1. TaNb6Zn (Pm-3): MACE-MPA-0 (machine-learned potential) ΔHf -0.01 eV/atom
2. Ag3Au5 (Amm2): r2SCAN+rVV10+SOC ΔHf -0.06 eV/atom
3. Rh4IrPtCu6 (Cm): HSE ΔHf 0.07 eV/atom
4. Zn4GaSi (Pmmm): r²SCAN ΔHf 0.19 eV/atom
5. Sc3CuO (Pm-3m): GGA-PBEsol ΔHf -1.33 eV/atom
6. Ga3Al2N2Sb3 (R3m): r2SCAN-L ΔHf 0.08 eV/atom
7. YScPt (P4/nmm): rSCAN ΔHf -0.99 eV/atom
8. Ti2TaAu (Ama2): BEEF-vdW ΔHf -0.21 eV/atom
9. NiAsTe (Pmn21): LDA ΔHf -0.26 eV/atom
10. HfAsP (P4/nmm): HSE (remark: doubtful: it includes the strain energy of another functional's geometry) ΔHf -0.92 eV/atom
11. InSc (P4/mmm): r²SCAN ΔHf -0.54 eV/atom
12. Ti4V (I4/m): AM05 (remark: doubtful: it includes the strain energy of another functional's geometry) ΔHf 0.08 eV/atom
13. Sc3NiGa3Si2 (P-62m): r2SCAN-L ΔHf -0.66 eV/atom
14. ZrSnS4 (I-4): r²SCAN ΔHf -0.93 eV/atom
15. CaF2 (Pnma): PBEsol+D3 ΔHf -4.27 eV/atom; vs measured: CaF2 (fluorite, Fm-3m): formation enthalpy -1219.6 kJ/mol (298 K)
16. Cs2ZrBr6 (P-3m1): GGA-PBEsol ΔHf -1.82 eV/atom; vs measured: Cs2ZrBr6 (Fm-3m): formation enthalpy -1665 kJ/mol, or -1.917 eV/atom (298 K)